Task: estimate the DFT (r2SCAN) result for Ni3Sn4 [C2/m] (remark: metallic, and in good metals electrons carry most of the heat).
Answer: electron thermal conductivity k_e at room temperature (WF law) 56 W/m-K, B/G ratio 2.03, longitudinal wave velocity 4.63 km/s, v_t 2.52 km/s, v_m 2.81 km/s, Debye temperature (Θ_D) 321 K and κ_min 0.79 W/m-K

Task: estimate the DFT (r2SCAN) result for YTaRu2 [P4/mmm].
Answer: bulk resistivity times mean free path along the axis where the product is largest 22.3 ×10⁻¹⁶ Ω m²

Q: What does DFT (r2SCAN) give for SrCuIn6 [P4/mmm]?
A: The avg. Bader charge (Sr) is 1.40 e, the avg. Bader charge (Cu) is -0.40 e and the avg. Bader charge (In) is -0.17 e.

Q: What does DFT (r2SCAN) give for Rh2TiGe [I4/mmm]?
A: The avg. Im ε_inter for λ from 800 to 2500 nm is 24.